DFT results

r²SCAN run on MnCoRhZn in F-43m finished: formation energy per atom = -0.24 eV per atom
r2SCAN+rVV10 run on C14H12N2O4S in P2_1 finished: shortest C–H distance = 1.08 Å, shortest O–N distance = 1.22 Å, shortest C–C distance = 1.38 Å, shortest O–S distance = 1.44 Å, shortest C–N distance = 1.46 Å
r2SCAN+rVV10 run on AuSb3S in P2_1/m finished: occupation n_3p per S atom = 4.5, mean energy of the filled sulfur 3p states measured from the Fermi level = -4.14 eV
r²SCAN run on ZrCoIn in Pmma finished: shortest Co–Co distance = 2.62 Å, shortest Co–In distance = 2.63 Å, shortest Zr–Co distance = 2.68 Å